Compound, Space group, Theory, Result
Mg8RuSn2, Immm, DFT (r2SCAN), mean Bader charge (Mg) 1.43 e; mean Bader charge (Ru) -5.78 e; mean Bader charge (Sn) -2.85 e
Ca3MgSc3Se8, R-3m, DFT (r2SCAN), mean Bader charge (Ca) 1.47 e; mean Bader charge (Mg) 1.68 e; mean Bader charge (Sc) 1.77 e; mean Bader charge (Se) -1.43 e
Sr2LaPaAs4, P2/m, r2SCAN+rVV10, mean Bader charge (Sr) 1.43 e; mean Bader charge (La) 1.67 e; mean Bader charge (Pa) 1.93 e; mean Bader charge (As) -1.61 e
K3EuSi2O7, P63/mmc, DFT (r2SCAN), mean Bader charge (K) 0.85 e; mean Bader charge (Eu) 2.16 e; mean Bader charge (Si) 3.31 e; mean Bader charge (O) -1.62 e
PH4Br, P4/nmm, r2SCAN+rVV10, mean Bader charge (P) 2.57 e; mean Bader charge (H) -0.47 e; mean Bader charge (Br) -0.69 e
YMoF6, R-3, r2SCAN+U, mean Bader charge (Y) 2.43 e; mean Bader charge (Mo) 2.23 e; mean Bader charge (F) -0.78 e
crocoite (PbCrO4), -, DFT (r2SCAN), mean Bader charge (Pb) 1.60 e; mean Bader charge (Cr) 2.18 e; mean Bader charge (O) -0.94 e
K3PaBr6, P21/c, r2SCAN+rVV10, mean Bader charge (K) 0.85 e; mean Bader charge (Pa) 2.05 e; mean Bader charge (Br) -0.77 e
Sc3MgO, Pmmm, DFT (r2SCAN), mean Bader charge (Sc) 0.80 e; mean Bader charge (O) -1.61 e
Ba3Rh4Sb4, Immm, r2SCAN+rVV10, mean Bader charge (Ba) 1.27 e; mean Bader charge (Rh) -0.71 e; mean Bader charge (Sb) -0.24 e
K5V3F14, Cccm, r2SCAN+U, mean Bader charge (K) 0.90 e; mean Bader charge (V) 2.12 e; mean Bader charge (F) -0.78 e
KLaIn2Br6, R3, r2SCAN+rVV10, mean Bader charge (K) 0.85 e; mean Bader charge (La) 2.01 e; mean Bader charge (In) 0.74 e; mean Bader charge (Br) -0.72 e
Na3Ca2ZrO6, C2/m, DFT (r2SCAN), mean Bader charge (Na) 0.86 e; mean Bader charge (Ca) 1.53 e; mean Bader charge (Zr) 2.58 e; mean Bader charge (O) -1.37 e
RbGaPaCl6, P-31c, r2SCAN+rVV10, mean Bader charge (Rb) 0.88 e; mean Bader charge (Ga) 0.80 e; mean Bader charge (Pa) 2.48 e; mean Bader charge (Cl) -0.69 e
LaCuO3, P21/c, DFT (r2SCAN), mean Bader charge (La) 2.17 e; mean Bader charge (Cu) 1.27 e; mean Bader charge (O) -1.15 e
Zn2GaCr3Te8, R-3m, r2SCAN+rVV10, mean Bader charge (Zn) 0.58 e; mean Bader charge (Ga) 0.78 e; mean Bader charge (Cr) 1.04 e; mean Bader charge (Te) -0.63 e
CuTe2Se2, C2/c, r2SCAN+rVV10, mean Bader charge (Cu) 0.33 e; mean Bader charge (Te) 0.29 e; mean Bader charge (Se) -0.45 e
LiGe2N3, Cmc21, DFT (r2SCAN), mean Bader charge (Li) 0.88 e; mean Bader charge (Ge) 2.11 e; mean Bader charge (N) -1.70 e
Ba3VO5, I4/mcm, r2SCAN+U, mean Bader charge (Ba) 1.55 e; mean Bader charge (V) 2.02 e; mean Bader charge (O) -1.33 e
Ba3Al3As5, R-3c, r2SCAN+rVV10, mean Bader charge (Ba) 1.39 e; mean Bader charge (Al) 2.00 e; mean Bader charge (As) -2.03 e
CaMg9Au2, I41/amd, DFT (r2SCAN), mean Bader charge (Ca) 1.35 e; mean Bader charge (Au) -4.46 e
SrRuRhGe2, I-4m2, DFT (r2SCAN), mean Bader charge (Sr) 1.41 e; mean Bader charge (Ru) -0.49 e; mean Bader charge (Rh) -0.66 e; mean Bader charge (Ge) -0.13 e
Tl3BiSc2S6, C2/m, DFT (r2SCAN), mean Bader charge (Tl) 0.62 e; mean Bader charge (Bi) 1.38 e; mean Bader charge (Sc) 1.88 e; mean Bader charge (S) -1.17 e
BiPaS4, P2/m, r2SCAN+rVV10, mean Bader charge (Bi) 1.39 e; mean Bader charge (Pa) 2.33 e; mean Bader charge (S) -0.93 e